* orthorhombic AlInN6Sc4 in Cmmm, No. 65: MACE-MPA-0 (machine-learned potential) (remark: doubtful: the cell and its end members may not have kept one structure) mixing energy relative to Sc2InN3 and Sc2AlN3 in the I4/mmm structure 16.24 meV/atom